Simulation summary

## YbCmS3 [Cmcm, No. 63]
r²SCAN results
average net Bader charge per Yb atom: 1.84 e
average Bader charge of Cm: 1.88 e
average net Bader charge per S atom: -1.24 e

## YBS3O12 [C2/c]
r²SCAN results
average net Bader charge per Y atom: 2.45 e
average net Bader charge per B atom: 2.46 e
average net Bader charge per S atom: 4.13 e
average net Bader charge per O atom: -1.44 e

## Tb2Ni2Al [Immm]
r²SCAN results
average net Bader charge per Tb atom: 1.33 e
average net Bader charge per Ni atom: -1.50 e
average net Bader charge per Al atom: 0.35 e

## Mn2Fe [I4/mmm, No. 139]
r²SCAN results
average net Bader charge per Mn atom: 0.11 e
average net Bader charge per Fe atom: -0.21 e

## Li5BrO6 [C2/m, No. 12]
r²SCAN results
average net Bader charge per Li atom: 0.90 e
average net Bader charge per Br atom: 2.58 e
average net Bader charge per O atom: -1.18 e

## CsYAuTe3 [Cmcm, No. 63]
r²SCAN+rVV10 results
average net Bader charge per Cs atom: 0.77 e
average net Bader charge per Y atom: 1.83 e
average net Bader charge per Au atom: -0.40 e
average net Bader charge per Te atom: -0.74 e

## Zr5PtSb3 [P6_3/mcm, No. 193]
r²SCAN results
average net Bader charge per Zr atom: 1.25 e
average net Bader charge per Pt atom: -1.60 e
average net Bader charge per Sb atom: -1.55 e

## ScPd2Ga [P6_3/mmc, No. 194]
r²SCAN results
average net Bader charge per Sc atom: 1.67 e
average net Bader charge per Pd atom: -0.99 e
average net Bader charge per Ga atom: 0.31 e

## Rb2Cd3SnP4 [Cm, No. 8]
r²SCAN+rVV10 results
average net Bader charge per Rb atom: 0.77 e
average net Bader charge per Cd atom: 0.56 e
average net Bader charge per Sn atom: 0.95 e
average net Bader charge per P atom: -1.04 e

## Mn6FeZnN2 [P4/mmm, No. 123]
r²SCAN results
average net Bader charge per Mn atom: 0.57 e
average net Bader charge per Fe atom: 0.31 e
average net Bader charge per Zn atom: -0.48 e
average net Bader charge per N atom: -1.64 e

## Na2LaCeTi4O12 [C2]
r²SCAN+U results
average net Bader charge per Na atom: 0.89 e
average net Bader charge per La atom: 2.16 e
average net Bader charge per Ce atom: 2.17 e
average net Bader charge per Ti atom: 2.38 e
average net Bader charge per O atom: -1.30 e

## CuCdAlS3 [Cm]
r²SCAN results
average net Bader charge per Cu atom: 0.53 e
average net Bader charge per Cd atom: 0.93 e
average net Bader charge per Al atom: 2.33 e
average net Bader charge per S atom: -1.26 e

## CaLa3As4 [Pm-3m, No. 221]
r²SCAN+rVV10 results
average net Bader charge per Ca atom: 1.44 e
average net Bader charge per La atom: 1.67 e
average net Bader charge per As atom: -1.61 e

## Pa2Pu2S7 [Cm, No. 8]
r²SCAN results
average net Bader charge per Pa atom: 2.25 e
average net Bader charge per Pu atom: 1.78 e
average net Bader charge per S atom: -1.15 e

## Ra3Y2O5Cl2 [I4/mmm, No. 139]
r²SCAN results
average net Bader charge per Ra atom: 1.59 e
average net Bader charge per Y atom: 2.15 e
average net Bader charge per O atom: -1.48 e
average net Bader charge per Cl atom: -0.84 e

## Mg2CuIn [P6_3/mmc, No. 194]
r²SCAN results
average net Bader charge per Mg atom: 1.44 e
average net Bader charge per Cu atom: -2.02 e
average net Bader charge per In atom: -0.86 e